{"compound": "AsBBaPt2", "space_group": "I4mm", "method": "DFT (r2SCAN)", "ΔE_f [eV/atom]": -0.6}
{"compound": "cadmium hafnate (CdHfO3)", "space_group": "R-3", "system": "+0.8% biaxial strain parallel to (10-10)", "method": "DFT (PBEsol)", "calculated E_g^dir [eV]": 3.030}